First-principles data

HSE06+D3(BJ) gives a two-dimensional crystal of gray As (2 layers) an electron affinity of 3.88 eV.

sX-LDA gives the (001) surface of TlO4Br (Pnma, no. 62) (7.6 Å film) an electron affinity of 3.75 eV.

DFT (LDA) gives the (100) surface of KAuCl2 (C2/m, no. 12) (8.1 Å film) an electron affinity of 3.08 eV.

DFT-HSE06 gives the (110) surface of MgZnS2 (I-42d) (5.9 Å film) an electron affinity of 2.87 eV.

DFT (LDA) predicts that the (110) surface of RbNa4I5 (C2/m) (8.8 Å film) has an electron affinity of 2.26 eV.

DFT (LDA) predicts that the (100) surface of CaBiO2I (I4mm, no. 107) (9.9 Å film) has an electron affinity of 4.08 eV.

rMS-RPBEl gives Cl substituting for I in a sheet of Au2BrI (1 in 9) (remark: doubtful) an electron affinity of 2.76 eV.

optB86b-vdW predicts that the (010) surface of Cd2HgS2Te (Imm2, no. 44) (12.9 Å film) has an electron affinity of 4.67 eV.

DFT-PBEsol predicts that the (10-10) surface of Pb5SnS4Se2 (P-3m1, no. 164) (10.9 Å film) has an electron affinity of 4.09 eV.

N12 predicts that the (010) surface of LaTl5Te4 (C2/m, no. 12) (6.9 Å film) has an electron affinity of 3.14 eV.

DFT-PBEsol predicts that the (101) surface of anatase (TiO2) (7.0 Å film) has an electron affinity of 4.85 eV. As measured, TiO2 (anatase, I41/amd) has an electron affinity of 3.9 eV.

r²SCAN-L gives the (010) surface of Ca5As4P4 (C2/m, no. 12) (18.1 Å film) an electron affinity of 2.33 eV.